Ge1 Ir1 Pt1 Si1 (Pm), -1.5% (010) biaxial strain by rev-vdW-DF2 => volume per atom 15 A^3/atom
rhombohedral Ba₂BiTaO₆, under 9 GPa pressure by PBEsol => a-axis lattice constant 5.980 Å, lattice constant c 14.19 Å, crystal density 8.621 g cm⁻³, average nearest-neighbor distance ⟨dNN⟩ 2.130 Å, shortest Ba–neighbor distance in the first coordination shell 2.601 Å, longest Ba bond length in the first coordination shell 2.601 Å